| Formula | Symmetry | Case | Functional | Remark | Result | observed |
|---|---|---|---|---|---|---|
| monoclinic RbTl2InBr4 | P2/m | neutral In-site vacancy, 32-atom cell, from the pure elements | mBEEF | doubtful: it includes the strain energy of another functional's geometry | energy of formation 0.89 eV | - |
| orthorhombic BeCdSe2(010) | Pmc21 | 20.9 Å film | PBEsol | - | ionisation energy 5.45 eV | - |
| monoclinic In2Al3P5(100) | C2 | 17.8 Å film | MACE-MPA-0 (machine-learned potential) | - | surface energy per unit area 0.96 J/m² | - |
| monoclinic Ag2InGaSe2Te2(100) | C2 | 12.5 Å film | r2SCAN | - | ionisation energy 5.56 eV | - |
| tetragonal CrCu8(110) | I4/mmm | 10.8 Å film | HSE06 | doubtful: it includes the strain energy of another functional's geometry | surface energy per unit area 1.40 J/m² | - |
| Nb4FeP | P4/mcc | neutral P-on-Fe antisite, 24-atom cell | r2SCAN | - | density of states within about 0.4 eV of the Fermi energy 0.803 states/eV per atom | - |
| orthorhombic LaNi2Al5(010) | Immm | 7.0 Å film | r2SCAN | - | mean nearest-neighbour (NN) spacing 2.467 Å; slab thickness between the outermost nuclei 5.920 Å; shortest interatomic distance 2.296 Å | - |
| RhAl2 | P-62m | (10-10) surface, 6.1 Å film | r2SCAN | - | mean nearest-neighbour (NN) spacing 2.503 Å; slab thickness between the outermost nuclei 4.617 Å; shortest interatomic distance 2.438 Å | - |
| tetragonal HfFe2Al | P4/mmm | - | BEEF-vdW | - | ΔH_f -0.32 eV/atom | - |
| monoclinic Sn2PtS6 | C2/m | 2D sheet, 1 layer | HSE06+D3 | - | calculated min. direct gap 2.915 eV | - |
| hexagonal Co3Pd(10-10) | P63/mmc | 8.9 Å film | HSE06 | doubtful: the result may owe much to the strain of another method's geometry | electron work function 4.23 eV | - |
| CaMgTi4O8 | Amm2 | - | r2SCAN | - | average bond length from Mg to its 6 closest atoms 2.188 Å | - |
| arsenopyrite-type FeAsSe(100) | - | 10.7 Å film | EV93 | - | electron affinity χ 4.26 eV | - |
| rhombohedral Ru2FeAl | R-3m | - | rev-vdW-DF2 | - | density of states within about 0.4 eV of the Fermi energy 0.760 states/eV per atom; largest local spin magnetic moment μ_spin 2.651 μ_B | - |
| tetragonal LaRhGeO | P4/nmm | - | r2SCAN | - | a-axis length 4.130 Å; lattice constant c 8.663 Å; mass density 7.428 g/cc; mean nearest-neighbour (NN) spacing 2.405 Å; shortest interatomic distance 2.383 Å | - |
| orthorhombic iron monoboride | Cmcm | - | HSE06 | - | magnetic moment 1.09 μ_B/atom | FeB (FeB type, Pnma): saturation moment per atom = 0.56 μB (bulk magnetic measurements) |